Calculated properties

At the B1WC level, trigonal Ba2CN2F2 in P-3m1 (on the lattice of Sr2CN2F2) shows a theoretical E_gap of 5.3 eV.

At the HSE03 level, hexagonal Ti4GaPb in P-6m2 (remark: doubtful: the k-mesh, or the interpolation on it, may be too coarse) shows a mean density of states in a window of roughly ±0.2 eV centred on EF of 0.693 states/eV per atom.

At the GGA-PBEsol level, tetragonal Zr2Ti2PbAs in I4mm (on the lattice of Zr2Ti2PbSb) (remark: without LO-TO splitting) shows a top zone-centre optical mode of 279 cm^-1.

According to CHGNet 0.3.0 (machine-learned potential), tetragonal cobalt distannide in I4/mcm (-3% uniaxial strain along [110]) (remark: without LO-TO splitting) has a top zone-centre optical mode of 134 cm^-1.